BaV4P4 (Cmce) by DFT (PBE) -> average volume per atom 17.9 Å3/atom
Co$_2$NiSi$_6$ (P-3m1, trigonal), [1-100]–[11-20] shear strain: +3.6% by DFT (PBEsol) -> calculated band-gap energy 0.00 eV